At the PBEsol + Boltzmann transport level, L12 NbRu$_3$ (remark: the same calculation in r2SCAN missed its lab check) shows a phonon contribution to the electrical resistivity at 295 K of 11.9 μΩ cm and a phonon contribution to the electrical resistivity at 373 K of 15.4 μΩ cm.